Simulation summary

crystal	space group	case	method	remark	CBM effective mass [m_0]	measured
Ba2HfZrO6	P4/mmm	-	vdW-DF	-	0.51	-
MgZnGe2O4	Cm	-	LDA	-	0.70	-
LaTiNO2	Pmma	on the lattice of LaZrNO2	r2SCAN	-	0.51	-
pyrite-type magnesium ditelluride	-	+3% biaxial strain in the (111) plane, other dimensions held	LDA	doubtful	0.55	-
potassium metatantalate (KTaO3)	R-3	-	r2SCAN	-	2.47	KTaO3 (perovskite, Pm-3m): electron mass 0.8 m_e (density-of-states, Seebeck coefficient)
cadmium silicon diarsenide (CdSiAs2)	I-42d	on the lattice of ZnSiAs2	LDA	-	0.30	-
sodium metaphosphate (NaPO3)	R3m	-	optB88-vdW	-	0.57	-
Na4SrTe2F2	P4/mmm	-	r2SCAN+D3(BJ)	-	0.42	-
Si2GeO6	C2	+0.5% uniaxial strain along [010]	PBE	-	0.55	-
NaBiZr2O6	R3	at 4 GPa	LDA	-	0.62	-
PbSnO2	-	atomically thin sheet, +1.6% biaxial strain in its plane	PBE	-	0.53	-
Al3InN4	Cm	+1.5% uniaxial strain along [010], other dimensions held	r2SCAN	-	0.25	-
RbCdGeAs2	P-1	-	LDA	-	0.30	-
Mg2Sn2S3Se	Cm	-	GLLB-SC	-	0.38	-
SbTaO4	Cmmm	-	PBE	-	0.46	-
Ga2Al2SnO8	C2/m	+1% biaxial strain in the (100) plane	PBEsol	-	0.31	-
SnGeSe2	P21/m	-	rev-vdW-DF2	doubtful	0.21	-
La4Y2O9	C2/m	-1.5% biaxial strain in the (100) plane	r2SCAN	-	1.24	-
Ba2OCl2	Cmmm	-	LDA	-	0.56	-
zirconium titanate (ZrTiO4)	Pc	on the lattice of HfZrO4	PBEsol+U	-	1.42	-
Li2SrSnS4	I-42m	-	optB88-vdW	-	0.69	-
LuZrNO2	Pmma	-	rSCAN	-	0.40	-
BaSrHfSnO6	P4/nmm	-	r2SCAN	-	0.33	-
HfGeO4	Pmmm	-	PBE	-	0.26	-
MgCd2ZnS4	Cm	on the lattice of MgCd2ZnSe4	r2SCAN	-	0.18	-
wurtzite aluminium nitride	P63mc	-	r2SCAN+D4	-	0.31	-
SrCaSn2O6	Fm-3m	-	AM05	-	0.18	-
Cd2Zn3S4Se	R3m	at 0.5 GPa	PBEsol	-	0.13	-
Sc5InN6	C2/m	-	PBEsol	-	0.25	-
LaLuTa2O8	P2	-	r2SCAN	-	1.88	-
LiCoOSe	R3m	-	LDA	-	1.87	-
NaBaTiNbO6	F-43m	-	mBJ	doubtful	0.65	-